Calculated properties

Within r²SCAN+rVV10, the reaction [C5H6O2]H* + Ru(EtCp)(dmpd) → [C5H6O2]Ru(EtCp)* + Hdmpd (Ru(EtCp)(dmpd) = (2,4-dimethylpentadienyl)(ethylcyclopentadienyl)ruthenium) at a full inhibitor layer of acetylacetone (enol) (bound by Hacac → C5H7O2* + ½ H2; 2.5 per nm²) on bare Ru(0001) (1.57 nm² cell) (remark: not checked against measurements) is found to have a reaction energy from the separated reactants to the adsorbed products of -0.08 eV and a net reaction energy with reactants and products at infinite separation of 0.73 eV.
Within rev-vdW-DF2//r²SCAN+rVV10, the reaction MoOCl4 → MoCl4* + O* at a full inhibitor layer of aniline (bound by aniline → C6H6N* + ½ H2; 2.6 per nm²) on bare Mo(110) (1.54 nm² cell) (remark: not checked against measurements) is found to have a reaction energy from the separated reactants to the adsorbed products of -1.81 eV.